Zn$_4$S$_2$SeTe in P1, P1 order with 54% unlike pairs
functional: HSE03
remark: doubtful: it includes the strain energy of another functional's geometry
configurational energy (Cm ordering taken as zero): 0.218 meV per atom

rock-salt lutetium monosulfide in Fm$\bar{3}$m
functional: revPBE
average DOS within approximately ±0.2 eV of the Fermi level: 0.431 states/eV per atom
mean Fermi speed: 8.947 10⁵ m/s

TaW2 in Fmmm, -2.4% biaxial strain in the (001) plane
functional: MACE-MPA-0 (machine-learned potential)
lowest zone-centre optic mode frequency (negative when imaginary): 115.3 cm⁻¹

SiC in P63/mmc
functional: r²SCAN+rVV10
calculated electronic band gap: 1.23 eV
expt.: SiC (hexagonal, P63mc): band gap = 2.86 eV (single crystal, 300 K, indirect, optical absorption)

CsInS2 in I4/mcm
functional: HSE06@PBE
calculated E$_g$ (direct): 3.125 eV

InGaAlN$_3$ in Imm2
functional: HSE06@PBE
calculated electronic band gap: 2.33 eV

Ga2AlAs3 in Imm2, -1% biaxial strain in the (001) plane
functional: HSE06@PBE
calculated E$_g$ (direct): 1.776 eV

SrCaO$_2$ in R$\bar{3}$m
functional: MACE-MPA-0 (machine-learned potential)
elastic stiffness constant C$_{44}$: 62.66 GPa
Hill-averaged Poisson ratio: 0.226
longitudinal wave velocity of the polycrystalline aggregate: 6.460 km s⁻¹
S-wave velocity of the polycrystalline material: 3.843 km s⁻¹
θ$_D$ from the mean sound velocity: 504.7 K

Ag$_4$CuAl$_5$ in P$\bar{6}$m2, +1.12% shear strain between [11-20] and [0001]
functional: DFT-PBEsol
calculated electronic band gap: 0.00 eV

Sn$_2$C$_3$Si$_3$ in Cm, +1.5% uniaxial strain along [001]
functional: DFT (LDA)
atomic volume: 14.8 Å^3/atom

vanadium dihydride in Fm$\bar{3}$m, on the lattice of TiH2
functional: PET-OMat-S (machine-learned potential)
shear modulus (VRH average): 57.78 GPa
E$_{Hill}$: 139.2 GPa
elastic stiffness constant C$_{11}$: 152.4 GPa
elastic stiffness constant C$_{12}$: 41.41 GPa
elastic stiffness constant C$_{44}$: 59.36 GPa
Hill-averaged Poisson ratio: 0.204

strontium hydride in Fm$\bar{3}$m
functional: DFT (r2SCAN)
formation enthalpy: -0.63 eV atom⁻¹
expt.: SrH2 (orthorhombic, Pnma): formation enthalpy = -180 kJ/mol